Task: estimate the HSE06-D3(BJ)//r2SCAN+rVV10 result for the reaction [C5H7O2]* + Ru(chd)(CO)3 → [C5H7O2]Ru(chd)(CO)2* + CO (Ru(chd)(CO)3 = tricarbonyl(1,3-cyclohexadiene)ruthenium) at a full inhibitor layer of acetylacetone (enol) (bound by Hacac + NH2* → C5H7O2* + NH3; 3.4 per nm²), less one molecule per cell, on amorphous Si3N4 with 4.3 NH2 and 4.3 NH per nm² (1.16 nm² cell) (remark: not checked against measurements; its edge-sharing tetrahedra may be unusually reactive; one patch of a glass that a learned potential made; the slab has a lower form).
Answer: final-state energy with products adsorbed, relative to reactants at infinite separation 0.86 eV

Q: What does binary-encounter-Bethe (BEB) theory on Hartree-Fock orbitals with an ωB97M-V threshold give for gaseous AlMe(NMe2) (name: (dimethylamido)(methyl)aluminium) (remark: not checked against measurements)?
A: The total electron impact ionisation cross-section at 8 eV is 0.244 Å², the total electron impact ionisation cross-section at 10 eV is 0.807 Å², the total electron impact ionisation cross-section at 12 eV is 1.52 Å², the total electron impact ionisation cross-section at 15 eV is 2.87 Å², the total electron impact ionisation cross-section at 20 eV is 6.01 Å² and the total electron impact ionisation cross-section at 30 eV is 10.3 Å².

Q: What does r2SCAN+rVV10 give for wurtzite AlN containing 33.3 at.% lutetium relative to total cations (uniform switching path through layered-hexagonal, (0001) film, ε$_{biax}$ = +3%, one quasirandom Al$_{32}$Lu$_{16}$N$_{48}$ cell)?
A: The transition-state volume per cation is 22.84 Å³, the c/a at the transition state is 1.329 and the computed energy gap (at the transition state) is 1.79 eV.

Q: What does PBE0-D3(BJ) give for gaseous TaF3?
A: The permanent electric dipole moment is 0.00 D, the HOMO energy (E$_{HOMO}$) is -5.94 eV, the computed ΔE$_{HOMO}$-LUMO is 3.76 eV, the ZPVE is 16.0 kJ mol⁻¹ and the molar entropy in the standard state at 298 K is 306 J/(mol K).

Q: What does harmonic transition-state theory on RPBE//rev-vdW-DF2 give for the reaction Ru(C2H5)Cp(CO)* → Ru(C2H5)(CO)* + (Cp)* on Ru(10-11) (remark: a bond is so stretched that an adsorbate may be little more than its pieces; the barrier may be far too high, as the path may not begin at the reactant's lowest pose; the path may not begin at the reactant's pose)?
A: The log10(k$_1$/s⁻¹), forward step, T = 200 °C is 0.9, the log10(k$_1$/s⁻¹), forward step, T = 300 °C is 2.9 and the log10(k$_1$/s⁻¹), forward step, T = 400 °C is 4.3.

Q: What does PBE0-D3(BJ)//ωB97X-D3(BJ) give for the gas-phase dissociation PO(OMe)2 → P(OMe)2 + O (remark: not checked against measurements)?
A: The bond dissociation energy at 0 K is 5.33 eV.

Task: estimate the ωB97X-D3(BJ) result for the vapor-phase conversion of RhCl(CO) into RhHClI(CO) via HI oxidative addition.
Answer: entropy of the singlet transition state relative to the separated reactants at 298 K and 1 bar -129.9 J/(mol K) and ZPE correction to the singlet barrier height measured from the isolated reactants 3.5 kJ mol⁻¹

Q: What does RPBE give for Si-site B at the Σ11 symmetric tilt grain boundary with (113) boundary plane and [1-10] tilt axis in fluorite NiSi$_2$ (area per solute atom of 0.72 nm²) (remark: not checked against measurements)?
A: The ΔW$_{sep}$ per solute atom (Rice-Wang), solute at the most stable site of either fracture surface, negative for embrittlement is 0.58 eV.